Computed values

MACE-MPA-0+D3(BJ) (machine-learned potential) predicts that CaIMgSb (R-3m, #166) has an enthalpy of formation of -1.18 eV per atom.
PBEsol gives Mo2O6W(0 0 1) (P42/mnm, #136) (film thickness 8.1 Å) a WF of 3.41 eV.
PBEsol predicts that Nb2Ru5Ta(1 0 0) (Pbam, #55) (film thickness 13.5 Å) has a surface energy of 3.10 J/m2.
HSE06 predicts that F2Hg3S2 (I213, #199) has a calculated largest energy gap near the Fermi level of 3.179 eV and a calculated electronic gap between occupied and empty levels of 3.179 eV.
WC predicts that a substitutional sodium impurity at the calcium site (NaCa) in pyrochlore Ca2Nb2O7 (1 of 8 replaced) has a total spin moment per cell of 1 μ_B and a highest spin magnetic moment among all atomic sites of 0.363 μ_B.
r2SCAN predicts that a substitutional indium impurity at the mercury site (InHg) (site 5 of 5) in Hg5Se2Te5Zn2 (Cm, #8) (1 of 15 replaced) (remark: doubtful: it includes the strain energy of another functional's geometry) has a substitution energy E_sub of -0.18 eV.
HSE06 predicts that Cd6SSe5(10-10) (P31m, #157) (film thickness 6.4 Å) has a calculated bandgap energy of 2.65 eV.
r2SCAN gives Ba2CaSnTe4 (P2/m, #10) a lattice parameter along the a axis of 8.246 Å, a cell parameter along the b axis of 4.751 Å and a c lattice constant of 8.261 Å.